Computed values

Within DFT (PBEsol), ordered Mg$_{0.2}$Cd$_{0.8}$Se (space group No. 8) (remark: without LO-TO splitting) is found to have an ω$_{max}$(Γ) of 280 1/cm.